Task: estimate the r²SCAN+rVV10 result for GaGe2AsTe6 (#146) (temperature: 300).
Answer: largest principal value of the r2SCAN BTE lattice thermal conductivity tensor at room temperature 1.64 W/mK, r2SCAN-BTE orientationally averaged lattice thermal conductivity at room temperature in the isotopically pure limit 1.32 W/mK, four-phonon scattering fraction for heat-carrying modes at room temperature from the Boltzmann transport equation with r2SCAN 5.0 %, MFP below which phonons contribute 50% of κ_lat at room temperature (r²SCAN, BTE) 42.3 nm, κ_ph,a (300 K, r2SCAN BTE) 1.64 W/mK and BTE-calculated b-direction phonon thermal conductivity κ_ph at room temperature in r2SCAN 1.64 W/mK

Task: estimate the r²SCAN+rVV10 result for MoRuGe (F-43m).
Answer: modulus of elasticity in shear 76 GPa and modulus of elasticity 203 GPa

Task: estimate the Meep, on r²SCAN+rVV10 result for Hg2Ta3Se6 (#156).
Answer: dense-line contrast of the mask 95.3 % and best focus (BF) difference between two pitches on the photomask 6.1 nm

Q: What does r2SCAN give for CaGdTiNbO7(112) surface (#74)?
A: The surface formation energy is 1.38 J m⁻².

Q: What does r2SCAN give for ZnO (#136) (temperature: 300)?
A: The r2SCAN BTE lattice thermal conductivity along c at room temperature is 28.39 W/mK.
Experimentally, ZnO (P63mc) has a thermal conductivity of 54 W/(m K) (single crystal, along c, 300 K).

Task: estimate the r2SCAN result for Na2Nd2TbTe2Se3 (#160).
Answer: bulk modulus 41 GPa

Q: What does r2SCAN give for FeGe (#62)?
A: The hardening of the highest Raman-active phonon for 1% linear compression is 16.3 cm-1.

Task: estimate the r²SCAN+rVV10 result for the (0001) surface of Pt5Te6 (R-3m).
Answer: surface formation energy 0.34 J m⁻²

Q: What does r²SCAN+D4 give for PtTe(0001) surface (#166)?
A: The surface formation energy is 0.28 J m⁻².

Task: estimate the r²SCAN with the coupling to phonons result for Nd2GeSe (#123).
Answer: linear specific heat coefficient at the r2SCAN level 2.21 mJ/(mol K²)

Task: estimate the r2SCAN result for 4H-SiC(11-20) surface.
Answer: surface formation energy 3.04 J m⁻²
Experimentally, SiC (hexagonal, P63mc) has a mean surface energy of 3 J/m².

Q: What does r2SCAN give for Hf2PbC (#166)?
A: The volumetric mass density is 13.20 g/cm^3, the decomposition energy (negative if stable) is 45 meV per atom, the cohesive energy per atom is 6.47 eV per atom and the density of states at the Fermi level is 0.40 per eV per atom.